Simulation summary

r²SCAN run on MgNi2Si2 in I4/mmm finished: shear modulus μ = 31 GPa, elastic modulus = 85 GPa
HSE run on WCd3Zn4Sn8Sb16 in I-4 finished: computed bandgap = 0.18 eV
HSE run on monoclinic ZnCu2SiSe2S2 in C2, no. 5 finished: mean atomic volume = 19.8 A^3/atom
G0W0 with spin-orbit coupling run on BaHf(BO3)2 in R-3 finished: computed bandgap = 7.73 eV
r²SCAN run on orthorhombic TcTi2Si6 in C222, no. 21, (100) facet finished: surface energy per unit area = 1.86 J/m2
r²SCAN+rVV10 run on orthorhombic Y2Te5 in Cmcm, no. 63 finished: net magnetization = 0.00 μB per atom
the study of a defect in DD-RSH-CAM (on r²SCAN+rVV10's structures) run on rhombohedral BaCs6Br8 in R-3, no. 148, missing Br atom (v_Br) finished: DD-RSH-CAM acceptor transition level of the defect relative to the valence band maximum = 7.14 eV, distance of the deepest charge transition level from the closer band edge, calculated with DD-RSH-CAM = 1.35 eV, donor ionization energy of the anion vacancy relative to the conduction band edge from DD-RSH-CAM = 1.35 eV
the study of a defect (r²SCAN, against HSE06's band edges, with one trapped carrier's self-interaction removed) run on orthorhombic Sc2S3 in Fddd, no. 70, Sc-site Zn (Zn_Sc) finished: E_f(defect) at E_F = (E_V + E_C)/2 for the most favorable chemical potentials = 1.18 eV
r²SCAN run on tetragonal Ni4La2GeSb3 in P-4m2, no. 115, (112) facet (remark: on (112), with the saddle 0.35 eV below the gas) finished: energy barrier for dissociating gaseous H2O on the surface (r²SCAN) = 0.00 eV
r²SCAN run on tetragonal Co4Fe5 in I4/mmm, no. 139, (110) facet finished: vacuum work function = 4.93 eV
r²SCAN run on hexagonal NiV3Zr2 in P63/mmc, no. 194 finished: shear modulus μ = 54 GPa, elastic modulus = 142 GPa
r²SCAN+rVV10 run on CsAlO2 in Fd-3m, (111) surface (remark: from the mean of two faces 1.7 eV apart; about 0.6 eV less on a face of like energy) finished: semilocal EA = -0.90 eV, ionisation energy I at the semilocal level = 4.62 eV